{"formula": "Tl2MoO6", "sg": "P-31m", "case": "on the lattice of In2MoO6", "xc": "HSE06@PBE", "calculated electronic band gap [eV]": 2.92}
{"formula": "KNa2AgO2", "sg": "I4mm", "xc": "r²SCAN", "bulk modulus [GPa]": 43}